DFT results

SrCuO6I [P312, No. 149] | DFT (r2SCAN) | CBM effective mass 2.35 m_0
BaSn2Te3 [P-3m1, No. 164] | DFT (PBEsol) | CBM effective mass 0.17 m_0
CoPbO6At [P312] | DFT (r2SCAN) | CBM effective mass 0.86 m_0
CuAgCdSiS2Te2 [C2, No. 5] | DFT (r2SCAN) | CBM effective mass 0.17 m_0
ZrTeS4 [P2/m, No. 10], 2D slab, 3-layer stack | rVV10 (remark: doubtful) | CBM effective mass 0.38 m_0
InSiS3 [P-31m, No. 162] | DFT (r2SCAN) | CBM effective mass 0.24 m_0
Mg2Ga2S2Se3 [P-3m1, No. 164], 2D slab, 1 monolayer | rVV10 | CBM effective mass 0.13 m_0
HfFe4Ge6 [I-42m] | DFT (r2SCAN) | CBM effective mass 0.98 m_0